amorphous SiO2 bearing 1.4 free OH groups per nm², reaction Si* + 2 Ga(CH3)3(g) → [2 Ga in Si's place, with 2 CH3 adsorbed]* + Si(CH3)4(g) at a top Si atom (originally bonded to 4 O), 1.45 nm² cell by RPBE//r2SCAN+rVV10 (remark: not checked against measurements; a state may be metastable; another Si also takes a fifth neighbour, which the equation doesn't show; one patch of a glass that a learned potential made; the site is in a strained three-membered ring; the surface is metastable, as it has a lower form) -> energy of reaction for the conversion -0.45 eV